Simulation summary

hybrid DFT (HSE06) predicts that a carbon–vacancy defect pair (C_O–V_O) in alpha-aluminum oxide (charge +1, spin 1/2, about C1 symmetry, nucleus: O with 4 Al at 1.86 to 1.99 Å, 2.67 Å from the atom with the most spin) has a smallest-magnitude principal value of the ¹⁷O hyperfine tensor of -20.0 MHz, an oxygen-17 hyperfine interaction tensor eigenvalue with the middle absolute value of -20.2 MHz, a largest-magnitude principal value of the ¹⁷O hyperfine tensor of -36.1 MHz and a core correction A1c to the ¹⁷O Fermi-contact hyperfine coupling of 3.75 MHz.

hybrid DFT (HSE06) predicts that an oxygen–oxygen defect pair (Oᵢ–Oᵢ) in monoclinic ordered Hf₀.₅Zr₀.₅O₂ (#7) (polar orthorhombic phase, Hf and Zr in alternate (001) planes, charge -1, spin 1/2, about C1 symmetry, nucleus: O with 1 O at 2.01 Å, 2 Zr at 2.06 to 2.10 Å and 1 Hf at 2.31 Å, part of the defect, 2.01 Å from the atom with the most spin) (remark: this charge is never the stable one) has a smallest-magnitude principal value of the ¹⁷O hyperfine tensor of -24.6 MHz, an oxygen-17 hyperfine interaction tensor eigenvalue with the middle absolute value of -24.7 MHz, a largest-magnitude principal value of the ¹⁷O hyperfine tensor of -208 MHz and a core correction A1c to the ¹⁷O Fermi-contact hyperfine coupling of 52.4 MHz.

hybrid DFT (HSE06) predicts that titanium at the hafnium position (Ti_Hf) in monoclinic hafnia (#14) (charge -2, spin 1, about C1 symmetry, nucleus: O with 3 Hf at 2.09 to 2.21 Å and 1 Ti at 2.26 Å, 2.26 Å from the atom with the most spin) has a smallest-magnitude principal value of the ¹⁷O hyperfine tensor of -1.15 MHz, an oxygen-17 hyperfine interaction tensor eigenvalue with the middle absolute value of 1.91 MHz, a largest-magnitude principal value of the ¹⁷O hyperfine tensor of 3.18 MHz and a core correction A1c to the ¹⁷O Fermi-contact hyperfine coupling of 0.37 MHz.

hybrid DFT (HSE06) predicts that cobalt at the gallium position (Co_Ga) in monoclinic InGaZnO₄ (IGZO) (#10) (Ga and Zn ordered in rows, charge 0, spin 2, about Cs symmetry, nucleus: O with 1 Ga at 1.88 Å, 2 Zn at 1.97 Å and 1 Co at 2.16 Å, 2.16 Å from the atom with the most spin) has a smallest-magnitude principal value of the ¹⁷O hyperfine tensor of -5.40 MHz, an oxygen-17 hyperfine interaction tensor eigenvalue with the middle absolute value of -5.69 MHz, a largest-magnitude principal value of the ¹⁷O hyperfine tensor of -17.3 MHz and a core correction A1c to the ¹⁷O Fermi-contact hyperfine coupling of 2.75 MHz.

hybrid DFT (HSE06) predicts that Mg on Si's site next to interstitial H in α-quartz SiO2 (P3221) (charge 0, spin 1/2, about C1 symmetry, nucleus: O with 1 Si at 1.62 Å and 1 Mg at 1.87 Å, 2.61 Å from the atom with the most spin) has a smallest-magnitude principal value of the ¹⁷O hyperfine tensor of 33.3 MHz, an oxygen-17 hyperfine interaction tensor eigenvalue with the middle absolute value of 34.4 MHz, a largest-magnitude principal value of the ¹⁷O hyperfine tensor of -185 MHz and a core correction A1c to the ¹⁷O Fermi-contact hyperfine coupling of 61.1 MHz.